* orthorhombic VFe2ScO6 (#36): PBE+U cell volume per atom 12.0 Å³ per atom
* tetragonal NbTaMgO6 (#102), +0.75% (001) biaxial strain: GGA-PBEsol lowest ω_opt(Γ) (< 0 if imaginary) -38.35 cm⁻¹, ⟨ε∞⟩ 5.545, static refractive index n(0) averaged over directions 2.355, optical birefringence (extraordinary minus ordinary) 0.101
* tetragonal Cu4MgO5 (#119): GGA-PBEsol cell volume per atom 11.2 Å³ per atom
* ZrTaTi2Si4 (Cmmm), -2.25% biaxial strain in the (001) plane: GGA-PBEsol cell volume per atom 15.1 Å³ per atom
* orthorhombic ordered NiGe0.5Si0.5 (#26), under uniaxial strain of -0.5% in the [010] direction: GGA-PBEsol lattice parameter a 3.399 Å, lattice parameter b 5.612 Å, lattice parameter c 5.222 Å, theoretical density 7.271 g/cm³, mean nearest-neighbour distance 2.292 Å, minimum distance from Si to its nearest neighbors 2.267 Å
* tetragonal Bi2MnCa (#129), -3% (110) biaxial strain: LDA (VWN) net magnetic moment μ 0.00 μB per atom
* GeSc2Se2Te2, nanosheet: rVV10 (remark: doubtful) ionization energy 5.86 eV
* hexagonal Pt5Er (#191), [11-20] axis strained by -2.4%, remaining dimensions unchanged: GGA-PBEsol theoretical bandgap energy 0.00 eV